{"formula": "PbHf₃O₈", "sg": "P4̄m2", "xc": "r²SCAN", "average electron effective mass [m0]": 0.65}